TASK predicts that Mo on Al's site near the interface of amorphous Al2O3 on monolayer MoS2 (5.0 Å into the amorphous Al2O3 from interface 1, at a site bonded to 4 O) (remark: one site in one model; one charge is only metastable; the glass itself may hold the carrier; includes a wider rearrangement of the stack; not converged with the cell's size; the same calculation in HSE06 missed its lab check) has a (+3/+2) charge transition level above the VBM of monolayer MoS2 of -0.05 eV.
r2SCAN+rVV10 gives interstitial H near the interface of amorphous SiO2 on monolayer MoS2 (0.4 Å into the monolayer MoS2 from interface 2, bonded to 1 O at charge +1, bonded to 1 S at charge -1) (remark: one site in one model; the same calculation in HSE06 missed its lab check) a (+1/-1) charge transition level above the VBM of monolayer MoS2 of 1.71 eV.
HSE06+D3(BJ) predicts that a Mo vacancy near the interface of a-HfO2 on single-layer MoS2 (3.0 Å into the monolayer MoS2 from interface 1, at a site bonded to 6 S) (remark: one site in one model; includes a wider rearrangement of the stack; the carrier is trapped on other atoms nearby; not converged with the cell's size; this method missed its lab check) has a (+1/0) charge transition level above the VBM of monolayer MoS2 of 1.37 eV, a thermodynamic (+1/0) charge-state transition level below the CB minimum of single-layer MoS2 of 0.75 eV, a thermodynamic transition level ε(+1/0) relative to the valence band maximum of amorphous HfO2 of 2.19 eV, a conduction band minimum of amorphous HfO2 minus the (+1/0) charge transition level of 3.37 eV, a (0/-2) charge transition level above the VBM of monolayer MoS2 of 1.54 eV and a thermodynamic (0/-2) charge-state transition level below the CB minimum of single-layer MoS2 of 0.58 eV.
HISS gives the F-decorated V_S near the interface of h-BN on 1L MoS2 (1.5 Å into the monolayer MoS2 from interface 1) (remark: one site in one model; one charge is only metastable; includes a wider rearrangement of the stack; the same calculation in HSE06 missed its lab check) a (0/-1) charge transition level above the VBM of monolayer MoS2 of 2.21 eV.